Computed values

InGaZnO4 (amorphous), O atom (bonded to 1 In, 1 Ga and 1 Zn; 3.62 Å from the defect) at an O vacancy (charge +2; the missing O was bonded to 2 In and 1 Ga; nearest metals In at 2.3 Å, In at 2.5 Å, Ga at 3.0 Å, In at 3.2 Å and Ga at 3.4 Å) | r2SCAN meta-GGA (remark: not checked against measurements; a learned potential made the glass; without the cell's charged background, about 0.2 eV higher per unit of positive charge; with the core hole its sign may differ) | O 1s BE shift (initial state only) vs. mean O BE of the defect-free film 0.07 eV | O 1s BE shift (initial state only, same atom, defective minus pristine) 0.01 eV
amorphous indium gallium zinc oxide with an atomic ratio of In:Ga:Zn = 3:1:1, O atom (neighbours In at 2.06 Å (which has 5 O), In at 2.09 Å (5 O), In at 2.15 Å (5 O)), defect-free, quenched sample 1 | r2SCAN meta-GGA (remark: not checked against measurements; a learned potential made the glass) | O 1s BE shift (initial state only) vs. mean O BE of the defect-free film -0.03 eV
amorphous In-Ga-Zn oxide (In:Ga:Zn = 1:3:6), O atom (bonded to 1 Ga and 3 Zn; 2.92 Å from the defect) at interstitial H (charge +1; as a hydroxyl; nearest metals Zn at 2.5 Å, Zn at 2.7 Å, In at 2.7 Å, Zn at 2.7 Å and Ga at 2.8 Å) | r2SCAN meta-GGA (remark: not checked against measurements; a learned potential made the glass; includes a lasting rearrangement of the glass; without the cell's charged background, about 0.2 eV higher per unit of positive charge; with the core hole its sign may differ) | O 1s BE shift (initial state only) vs. mean O BE of the defect-free film 0.08 eV | O 1s BE shift (initial state only, same atom, defective minus pristine) 0.13 eV
amorphous In-Ga-Zn oxide (In:Ga:Zn = 2:2:1), O atom (neighbours Ga at 1.84 Å (which has 4 O), Zn at 1.92 Å (4 O), In at 2.20 Å (6 O)), defect-free, quenched sample 7 | r2SCAN meta-GGA (remark: not checked against measurements; a learned potential made the glass) | O 1s BE shift (initial state only) vs. mean O BE of the defect-free film -0.33 eV
a-InZnO (In:Zn = 1:5), O atom (bonded to 1 In and 3 Zn; 3.62 Å from the defect) at interstitial H (charge +1; as a hydroxyl; nearest metals Zn at 2.5 Å, Zn at 2.5 Å, Zn at 2.6 Å, Zn at 2.7 Å and Zn at 2.8 Å) | r2SCAN meta-GGA (remark: not checked against measurements; a learned potential made the glass; includes a lasting rearrangement of the glass; without the cell's charged background, about 0.2 eV higher per unit of positive charge; with the core hole its sign may differ) | O 1s BE shift (initial state only) vs. mean O BE of the defect-free film -0.11 eV | O 1s BE shift (initial state only, same atom, defective minus pristine) 0.05 eV
amorphous Ga-Zn oxide (Ga:Zn = 2:1), O atom (bonded to 4 Ga; 3.64 Å from the defect) at interstitial H (charge -1; as a hydroxyl; nearest metals Ga at 2.4 Å, Ga at 2.4 Å, Ga at 2.5 Å, Ga at 2.5 Å and Ga at 2.6 Å) | r2SCAN meta-GGA (remark: not checked against measurements; a learned potential made the glass; metals trap two of the electrons, and in HSE06 such forms are almost never as stable as charge +1; without the cell's charged background, about 0.2 eV higher per unit of positive charge; with the core hole its sign may differ) | O 1s BE shift (initial state only) vs. mean O BE of the defect-free film 0.74 eV | O 1s BE shift (initial state only, same atom, defective minus pristine) 0.25 eV
a-InZnO (In:Zn = 2:1), O atom (bonded to 1 In and 2 Zn; 2.74 Å from the defect) at interstitial H (charge -1; as H on metal; nearest metals In at 1.9 Å, In at 1.9 Å, In at 3.0 Å, In at 3.1 Å and In at 3.4 Å) | r2SCAN meta-GGA (remark: not checked against measurements; a learned potential made the glass; the structure isn't a minimum in HSE06; usually not the lowest form at this charge; without the cell's charged background, about 0.2 eV higher per unit of positive charge; with the core hole its sign may differ) | O 1s BE shift (initial state only) vs. mean O BE of the defect-free film -0.63 eV | O 1s BE shift (initial state only, same atom, defective minus pristine) -0.06 eV
amorphous In-Ga-Zn oxide (In:Ga:Zn = 3:1:2), O atom (bonded to 3 In and 1 Zn; 3.63 Å from the defect) at an O vacancy holding one H (charge +1; as H on metal; the missing O was bonded to 1 In and 3 Zn; nearest metals Zn at 2.0 Å, In at 2.1 Å, Zn at 2.4 Å, Zn at 2.5 Å and Zn at 3.4 Å) | r2SCAN meta-GGA (remark: not checked against measurements; a learned potential made the glass; without the cell's charged background, about 0.2 eV higher per unit of positive charge; with the core hole its sign may differ) | O 1s BE shift (initial state only) vs. mean O BE of the defect-free film 0.25 eV | O 1s BE shift (initial state only, same atom, defective minus pristine) 0.13 eV
amorphous indium gallium zinc oxide with an atomic ratio of In:Ga:Zn = 2:1:3, O atom (bonded to 2 In and 2 Zn; 3.21 Å from the defect) at interstitial H (charge +1; as a hydroxyl; nearest metals Zn at 2.3 Å, Zn at 2.4 Å, Ga at 2.5 Å, In at 2.9 Å and In at 2.9 Å) | r2SCAN meta-GGA (remark: not checked against measurements; a learned potential made the glass; without the cell's charged background, about 0.2 eV higher per unit of positive charge; with the core hole its sign may differ) | O 1s BE shift (initial state only) vs. mean O BE of the defect-free film -0.40 eV | O 1s BE shift (initial state only, same atom, defective minus pristine) 0.08 eV
amorphous indium gallium zinc oxide with an atomic ratio of In:Ga:Zn = 1:2:1, O atom (bonded to 3 Ga and 1 Zn; 3.90 Å from the defect) at interstitial H (charge -1; as a hydroxyl; nearest metals Zn at 2.3 Å, Ga at 2.4 Å, Zn at 2.9 Å, In at 2.9 Å and Ga at 3.0 Å) | r2SCAN meta-GGA (remark: not checked against measurements; a learned potential made the glass; metals trap two of the electrons, and in HSE06 such forms are almost never as stable as charge +1; includes a lasting rearrangement of the glass; without the cell's charged background, about 0.2 eV higher per unit of positive charge; with the core hole its sign may differ) | O 1s BE shift (initial state only) vs. mean O BE of the defect-free film -0.51 eV | O 1s BE shift (initial state only, same atom, defective minus pristine) 0.04 eV
amorphous indium gallium zinc oxide with an atomic ratio of In:Ga:Zn = 2:1:1, O atom (bonded to 1 In and 3 Zn; 2.85 Å from the defect) at an O vacancy holding one H (charge -1; as H on metal; the missing O was bonded to 2 In and 1 Ga; nearest metals Ga at 1.5 Å, In at 1.7 Å, In at 2.3 Å, Ga at 3.8 Å and In at 3.9 Å) | r2SCAN meta-GGA (remark: not checked against measurements; a learned potential made the glass; metals trap two of the electrons, and in HSE06 such forms are almost never as stable as charge +1; without the cell's charged background, about 0.2 eV higher per unit of positive charge; with the core hole its sign may differ) | O 1s BE shift (initial state only) vs. mean O BE of the defect-free film -0.24 eV | O 1s BE shift (initial state only, same atom, defective minus pristine) -0.21 eV
amorphous indium gallium zinc oxide with an atomic ratio of In:Ga:Zn = 10:1:1, O atom (bonded to 3 In; 3.48 Å from the defect) at an O vacancy holding one H (charge -1; as H on metal; the missing O was bonded to 4 In; nearest metals In at 2.2 Å, In at 2.2 Å, In at 2.2 Å, In at 2.3 Å and In at 3.6 Å) | r2SCAN meta-GGA (remark: not checked against measurements; a learned potential made the glass; it may ionize in a larger cell; metals trap two of the electrons, and in HSE06 such forms are almost never as stable as charge +1; without the cell's charged background, about 0.2 eV higher per unit of positive charge; with the core hole its sign may differ) | O 1s BE shift (initial state only) vs. mean O BE of the defect-free film -0.44 eV | O 1s BE shift (initial state only, same atom, defective minus pristine) 0.00 eV
amorphous indium gallium zinc oxide with an atomic ratio of In:Ga:Zn = 2:3:1, O atom (bonded to 2 Ga; 2.65 Å from the defect) at interstitial H (charge -1; as H on metal; nearest metals Ga at 1.5 Å, Ga at 1.9 Å, Ga at 3.1 Å, Ga at 3.6 Å and In at 3.8 Å) | r2SCAN meta-GGA (remark: not checked against measurements; a learned potential made the glass; usually not the lowest form at this charge; includes a lasting rearrangement of the glass; without the cell's charged background, about 0.2 eV higher per unit of positive charge; with the core hole its sign may differ) | O 1s BE shift (initial state only) vs. mean O BE of the defect-free film -0.85 eV | O 1s BE shift (initial state only, same atom, defective minus pristine) -0.13 eV
a-InGaO (In:Ga = 1:2), O atom (bonded to 3 Ga; to 1 In and 2 Ga without the defect; 3.06 Å from the defect) at an O vacancy (charge 0; the missing O was bonded to 1 In and 2 Ga; nearest metals Ga at 1.6 Å, Ga at 1.8 Å, In at 2.2 Å, Ga at 3.2 Å and Ga at 3.5 Å) | r2SCAN meta-GGA (remark: not checked against measurements; a learned potential made the glass; with the core hole its sign may differ) | O 1s BE shift (initial state only) vs. mean O BE of the defect-free film 0.14 eV | O 1s BE shift (initial state only, same atom, defective minus pristine) -0.18 eV